First-principles data

Task: estimate the r²SCAN result for Ta5CuS [F-43m].
Answer: mean atoms-in-molecules (AIM) basin volume for Ta 16.8 Å³, mean atoms-in-molecules (AIM) basin volume for Cu 16.5 Å³ and mean atoms-in-molecules (AIM) basin volume for S 17.6 Å³

Task: estimate the HSE result for orthorhombic Sn4Ca5 [No. 62].
Answer: calculated bandgap energy 0.00 eV

Task: estimate the r²SCAN result for orthorhombic Ga5Rh3La2 [No. 72].
Answer: 5d-projected local density of states at the Fermi level per eV per lanthanum atom 0.59, 4f-projected local density of states at the Fermi level per eV per lanthanum atom 0.070, 4d-projected local density of states at the Fermi level per eV per rhodium atom 0.39, 4s-projected local density of states at the Fermi level per eV per gallium atom 0.040 and 4p-projected local density of states at the Fermi level per eV per gallium atom 0.33

Q: What does r²SCAN give for monoclinic Zn2Ag3Mg4 [No. 12]?
A: The imaginary part of the interband dielectric function at 0.5 eV is 82, the imaginary part of the interband dielectric function at 0.75 eV is 32, the imaginary part of the interband dielectric function at 1 eV is 20, the imaginary part of the interband dielectric function at 1.25 eV is 19, the imaginary part of the interband dielectric function at 1.5 eV is 28 and the imaginary part of the interband dielectric function at 2 eV is 20.